Computed values

* Bi<sub>6</sub>WO<sub>12</sub> [R-3, #148]: DFT-LDA hole eff. mass (directional harmonic avg.) 1.070 mₑ
* YSc<sub>5</sub>WO<sub>12</sub> [P1, #1]: DFT (PBEsol) static dielectric constant κ 29
* Zn<sub>2</sub>SnSe<sub>4</sub> [I-42m, #121]: DFT (PBEsol) cell volume per atom 25 Å³/atom
* SrBiAsO6 [P312]: DFT (PBEsol) static dielectric constant κ 12
* IrSF [P3m1, #156], at p = 4 GPa: vdW-DF-C09 cell volume per atom 14 Å³/atom
* Cu<sub>2</sub>InGaS<sub>4</sub> [I-4, #82]: HISS theoretical min. direct gap 2.385 eV
* Ga3Al2P2Sb3 [R3m], on the lattice of Ga3Al2As2Sb3: DD-RSH-CAM theoretical min. direct gap 0.572 eV
* Hf2Ta2C3N [Pmmm]: MS-PBEl cell volume per atom 12 Å³/atom
* FrRb<sub>2</sub>TaO<sub>4</sub> [I-42m, #121]: HISS (remark: without LO-TO splitting) maximum zone-center phonon frequency (no LO-TO splitting) 868 cm^-1
* Zr3N4 [C2/m]: r2SCAN meta-GGA maximum phonon frequency at Γ (simulation cell) 736.7 cm^-1
* InGa<sub>2</sub>Sb<sub>3</sub> [C222<sub>1</sub>, #20]: r2SCAN meta-GGA formation energy from the elements -0.2 eV/atom
* SnZnSe<sub>2</sub> [R3m, #160], at p = 1 GPa: vdW-DF2 lowest optical phonon frequency at Γ (imaginary shown as negative) 30.32 cm^-1
* Sc<sub>2</sub>ZnGeO<sub>6</sub> [R3, #146]: DFT (PBEsol) theoretical min. direct gap 3.487 eV
* YTiRuAg [P4mm, #99]: DFT (PBEsol) formation energy from the elements -0.3 eV/atom
* SnGe<sub>7</sub>Si<sub>4</sub> [P3m1, #156]: WC cell volume per atom 23 Å³/atom
* orthorhombic SrCuO<sub>2</sub>, at p = 7.5 GPa: DFT (PBEsol) N(E) within ~0.2 eV of E<sub>F</sub> 0.166 states/eV per atom